Calculated properties

r²SCAN gives neutral V(Mg) in MgPd4In3 (#139) (32-atom cell) a mean outward relaxation of the nearest neighbours around the defect of 0.007 Å and a maximum atomic displacement in the host lattice of 0.090 Å.